Calculated properties

HSE06 on r²SCAN geometries gives 90° Shockley partial dislocation with an Zr interstitial in Si (Fd3̄m, cubic) (Burgers vector 1/6⟨112⟩, line along ⟨110⟩, glide plane (111), core structure: glide set, with the single-period reconstruction, one defect per 15.4 Å of line) (remark: not checked against measurements) a charge transition level ε(+1/0) in the bulk, relative to the VBM of 0.95 eV and a charge transition level ε(0/-1) in the bulk, relative to the VBM of 1.07 eV.

r²SCAN predicts that Si_P substitutional defect in the P core of a pure-edge Lomer dislocation in GaP (F4̄3m, cubic) (Burgers vector 1/2⟨110⟩, line along ⟨110⟩, glide plane (001), core structure: 5/7 ring, one defect per 15.4 Å of line) (remark: not checked against measurements; the crystal between the cell's cores is strongly sheared) has a charge transition level ε(0/-1) in the bulk, relative to the VBM of 0.08 eV.